DFT results

Q: What does transition-state theory on r2SCAN+rVV10 (no better than guessing on published processes) give for the initial uptake of bis(ethylcyclopentadienyl)ruthenium after the inhibitor butylphosphonic acid (100 Pa; a full layer wherever it stays) on bare Cu(111) versus methylated amorphous SiO₂ (a model of SiOCH), with 2.8 Si-CH₃ and 1.4 OH per nm² (precursor at 10 Pa) (remark: this method missed its lab check on sticking probabilities; first steps on ideal surfaces, not a film's selectivity; one patch of a glass that a learned potential made; the slab may have a lower form; this approach missed its lab check on selectivity; uptake on Cu(111) is rough)?
A: The log10(R_Cu(111)/R_SiOCH) for uptake at 150 °C is -23.9, the log10(R_Cu(111)/R_SiOCH) for uptake at 250 °C is -19.3 and the log10(R_Cu(111)/R_SiOCH) for uptake at 350 °C is -16.1.